Calculated properties

Formula; Symmetry; Case; Method; Result
Be2SnSiP4; I-4; (100) surface, 5.2 Å film; SCAN+rVV10; EA 4.71 eV
BaZnIn6; P4/mmm; neutral In vacancy (next to 5 In), 32-atom cell; GGA-PBEsol; electronic DOS in a window of about ±0.4 eV centered on the Fermi energy 0.319 states/eV per atom
Pt-Ni-Ga compound Pt₄Ni₃Ga; I4/mmm, no. 139; (100) slab, film 3.8 angstroms in thickness; GGA-PBEsol; net spin moment 0.43 Bohr magnetons per atom
Mg-La-Co compound MgLa₂Co₂; P4/mbm, no. 127; (100) slab, film 10.9 angstroms in thickness; HSE06; work function 2.15 eV